DFT results

Sr4Sb2N (space group I4/mmm) was studied in r2SCAN+rVV10, where its Vzz(Sb) equals -1.68 ×10²¹ V/m², its asymmetry parameter of the electric field gradient at Sb equals 0.00, its size of the Sb NMR quadrupolar coupling CQ equals 22.1 MHz, its highest Sb NQR frequency equals 6.63 MHz, its Vzz(N) equals 0.33 ×10²¹ V/m² and its asymmetry parameter of the electric field gradient at N equals 0.00.